Ni3In (P63/mmc) by DFT (r2SCAN) => density of electronic states g(E) within roughly 0.2 eV on either side of the Fermi level 0.845 states/eV per atom, spin polarization P close to the Fermi level -62.35 %, maximum local spin moment 0.300 Bohr magnetons
Ru3Co4Sn2 (No. 164) by optB86b-vdW (remark: not the ground state; doubtful: it includes the strain energy of another functional's geometry) => E_f 0.23 eV atom⁻¹